Calculated properties

formula	theory	remark	result
4H-SiC/a-Ta0.6Ge0.4O1.67N0.42 interface	DFT (r2SCAN)	a learned potential made the glass	gate insulator density ρ_ins 5.99 g/cm^3; optical permittivity of the dielectric 3.93
BaSnO3 (100) with an Ir (100) overlayer	r²SCAN+rVV10	-	shortest distance across the interface 2.24 Å; interface dipole 2.06 eV
Cmcm CaSO4(100) on Fm-3m ZrO2(111)	r²SCAN+rVV10	-	interface separation energy 0.906 J/m2; shortest distance across the interface 2.22 Å; interface dipole 0.216 eV
BaO (100)/CaS (100), fit 2	r²SCAN+rVV10 with HSE06 band edges	-	barrier height for holes going from BaO to CaS 0.168 eV; barrier height for electrons going from CaS to BaO -0.000613 eV